DFT results

DFT-r2SCAN gives Sc2Cu2Sb in P4/mbm, No. 127 a states at the Fermi level of 0.34 per eV per atom.
DFT-r2SCAN gives Sc6AgGa5 in Cmmm, No. 65 a states at the Fermi level of 0.52 per eV per atom.
DFT-r2SCAN predicts that Ti4V2Al3C3 in C2/c, No. 15 has a states at the Fermi level of 0.45 per eV per atom.
DFT-r2SCAN predicts that HfSb2 in P4/nmm, No. 129 has a states at the Fermi level of 0.37 per eV per atom.
DFT-r2SCAN predicts that Mn3Ni2 in P4/mmm, No. 123 has a states at the Fermi level of 0.39 per eV per atom.
DFT-r2SCAN predicts that Mg6Pd3Ag in P21/m, No. 11 has a states at the Fermi level of 0.32 per eV per atom.
DFT-r2SCAN gives Ti5Mo2Rh in Pbam, No. 55 a states at the Fermi level of 0.74 per eV per atom.
DFT-r2SCAN gives Hf2MoCo in P4/mmm, No. 123 a states at the Fermi level of 0.76 per eV per atom.